Calculated properties

DFT-PBEsol gives RuNiSi2 (ruthenium nickel silicide) (P21) (under biaxial strain of -3.6% in the (001) plane, other dimensions fixed) (remark: doubtful) an energy relative to the unstrained cell of 59.13 meV/atom. DFT-PBE gives alpha-GaPO4 (P3121) (-2.4% biaxial strain in the (0001) plane) an energy relative to the unstrained cell of 4.277 meV/atom and a mean in-plane stress, positive in tension of -1.804 GPa. CHGNet 0.3.0 (machine-learned potential) predicts that ZrTaC2 (zirconium tantalum carbide) (R-3m) (applied [1-100]–[0001] shear of +3%) has an energy relative to the unstrained cell of 2.621 meV/atom and a shear stress of 2.389 GPa. MACE-MPA-0 (machine-learned potential) predicts that ZrW4Ti3Si8 (Pm) (+1.5% uniaxial strain along [100], other dimensions held) (remark: doubtful: it relaxed to a cell whose proportions differ from the given one's by over 8%) has an energy relative to the unstrained cell of 2.364 meV/atom and a uniaxial stress, positive in tension of 3.304 GPa. DFT-PBE predicts that CuAu-I ordered In0.5Ga0.5As (P-4m2) (under biaxial strain of +1.5% in the (001) plane) has an energy relative to the unstrained cell of 2.893 meV/atom and a mean in-plane stress, positive in tension of 1.182 GPa. PET-OMAD-S (machine-learned potential) gives fluorite-type Al2Cu (under biaxial strain of -2% in the (001) plane) an energy relative to the unstrained cell of 6.743 meV/atom and a mean in-plane stress, positive in tension of -3.459 GPa. rigid-ion Morse (force field) gives Mg2ZnO3 (magnesium zinc oxide) (P3m1) (under biaxial strain of -2.4% in the (0001) plane) an energy relative to the unstrained cell of 6.870 meV/atom and a mean in-plane stress, positive in tension of -4.082 GPa. GFN1-xTB (tight binding) predicts that YIn4N5 (yttrium indium nitride) (I4/m) (under biaxial strain of -0.75% in the (001) plane) has an energy relative to the unstrained cell of 4.463 meV/atom and a mean in-plane stress, positive in tension of -13.36 GPa. DFT-PBE gives YAlO3 (yttrium aluminum oxide) (R-3c) (uniaxial ε_[0001] = -3.6%, ε⊥ = 0) an energy relative to the unstrained cell of 15.46 meV/atom and a uniaxial stress, positive in tension of -13.70 GPa. PET-OMat-S (machine-learned potential) gives ordered Ta0.6Nb0.4C (R-3m) (uniaxial strain ε = +1% along [11-20]) an energy relative to the unstrained cell of 1.363 meV/atom and a uniaxial stress, positive in tension of 3.783 GPa. PET-MAD-S 1.6 (machine-learned potential) gives a sheet of In6TeS2Se3 (strained +1.2% along both in-plane axes) an energy relative to the unstrained cell of 2.129 meV/atom and a mean in-plane stress, positive in tension of 0.789 N/m. DFT-PBEsol gives FePt2Mn (Pmmm) (-3% uniaxial strain along [010]) (remark: doubtful) an energy relative to the unstrained cell of 7.626 meV/atom. DFT-PBEsol gives BaCaTi2O6 (Fm-3m) (+0.75% biaxial strain in the (111) plane) an energy relative to the unstrained cell of 1.516 meV/atom and a mean in-plane stress, positive in tension of 2.789 GPa. PET-OMAD-S (machine-learned potential) gives Ruddlesden-Popper Sr3Mo2O7 (under biaxial strain of +2% in the (001) plane, other dimensions fixed) an energy relative to the unstrained cell of 11.63 meV/atom and a mean in-plane stress, positive in tension of 6.644 GPa. DFT-PBEsol gives Cs2AgSbI6 (P4/mmm) (under biaxial strain of +2.4% in the (100) plane) (remark: doubtful) an energy relative to the unstrained cell of 5.407 meV/atom. SevenNet-0 (machine-learned potential) gives WTi2VO8 (tungsten titanium vanadium oxide) (C222) (uniaxial strain ε = +3.6% along [010]) (remark: doubtful: it relaxed to a cell whose proportions differ from the given one's by over 8%) an energy relative to the unstrained cell of 4.681 meV/atom and a uniaxial stress, positive in tension of 3.454 GPa. CHGNet 0.3.0 (machine-learned potential) gives NiAs-type NbS (P63/mmc) (under biaxial strain of +3% in the (0001) plane, other dimensions fixed) an energy relative to the unstrained cell of 27.04 meV/atom and a mean in-plane stress, positive in tension of 7.119 GPa. DFT-PBEsol gives Zn4Ga2O7 (zinc gallium oxide) (P63/mmc) (uniaxial strain ε = -0.75% along [11-20]) an energy relative to the unstrained cell of 0.269 meV/atom and a uniaxial stress, positive in tension of -0.934 GPa. DFT-PBEsol gives ordered InGa0.5Al0.5O3 (R3) (uniaxial strain ε = -3% along [11-20]) an energy relative to the unstrained cell of 7.850 meV/atom and a uniaxial stress, positive in tension of -7.518 GPa. PBE+D3(BJ) predicts that HfTiPtSe6 (hafnium titanium platinum selenide) (P3m1) (under biaxial strain of +3% in the (0001) plane) has an energy relative to the unstrained cell of 16.74 meV/atom and a mean in-plane stress, positive in tension of 4.040 GPa. MACE-MPA-0 (machine-learned potential) gives NaI (sodium iodide) (Fm-3m) (uniaxial ε_[111] = -4.5%, ε⊥ = 0) an energy relative to the unstrained cell of 5.470 meV/atom and a uniaxial stress, positive in tension of -1.147 GPa. MACE-MPA-0 (machine-learned potential) predicts that MoFeAl6 (C2/m) (+2.4% biaxial strain in the (100) plane, other dimensions held) has an energy relative to the unstrained cell of 15.29 meV/atom and a mean in-plane stress, positive in tension of 6.759 GPa. EAM (force field) gives Fe2Co2Pd intermetallic (I4mm) (under biaxial strain of +1.5% in the (100) plane) an energy relative to the unstrained cell of 1.925 meV/atom and a mean in-plane stress, positive in tension of 1.759 GPa. SevenNet-0 (machine-learned potential) predicts that VMoGe4 (vanadium molybdenum germanide) (P21/m) (uniaxial ε_[100] = -3%, ε⊥ = 0) has an energy relative to the unstrained cell of 9.641 meV/atom and a uniaxial stress, positive in tension of -6.747 GPa.